Simulation summary

LiInPCl (R3m), at 4 GPa | CHGNet 0.3.0+D3(BJ) (machine-learned potential) | frequency of the lowest Γ-point optical mode (negative values denote imaginary frequencies) 63.91 cm^-1
ordered Ge0.125Si0.875 (No. 215) | PET-OMAD-S (machine-learned potential) | frequency of the lowest Γ-point optical mode (negative values denote imaginary frequencies) 110.0 cm^-1
CaHgBi (F-43m) | PBE+D3 | frequency of the lowest Γ-point optical mode (negative values denote imaginary frequencies) 78.96 cm^-1
bismuth oxyselenide (Bi2O2Se) (No. 139), uniaxially strained by +4.5% along [001] | DFT-LDA | frequency of the lowest Γ-point optical mode (negative values denote imaginary frequencies) 27.36 cm^-1
rock-salt HfC (Fm-3m), +2% uniaxial strain along [001] | DFT (PBEsol) | frequency of the lowest Γ-point optical mode (negative values denote imaginary frequencies) 400.8 cm^-1
gallium arsenide (GaAs) (No. 186), same cell size and shape as GaP | DFT (PBEsol) | frequency of the lowest Γ-point optical mode (negative values denote imaginary frequencies) 36.45 cm^-1
ordered TiNI0.5Br0.5 (No. 25) | SevenNet-0+D3(BJ) (machine-learned potential) | frequency of the lowest Γ-point optical mode (negative values denote imaginary frequencies) 39.84 cm^-1
Pt3RhAl4 (R3) | PET-OMat-S (machine-learned potential) | frequency of the lowest Γ-point optical mode (negative values denote imaginary frequencies) 91.91 cm^-1
Ba3PbHf2O9 (No. 123) | DFT (PBEsol) | frequency of the lowest Γ-point optical mode (negative values denote imaginary frequencies) 61.27 cm^-1
ordered Ga0.5Al0.5Sb (No. 156), uniaxially strained by +1.5% along [1-100] | PET-OMat-S+D3(BJ) (machine-learned potential) | frequency of the lowest Γ-point optical mode (negative values denote imaginary frequencies) 41.58 cm^-1
ordered Hf0.5Zr0.25Ti0.25N (No. 25) | PET-MAD-S 1.6 (machine-learned potential) | frequency of the lowest Γ-point optical mode (negative values denote imaginary frequencies) 107.2 cm^-1
Hf3NbO8 (No. 115) | DFT (PBE) | frequency of the lowest Γ-point optical mode (negative values denote imaginary frequencies) -69.45 cm^-1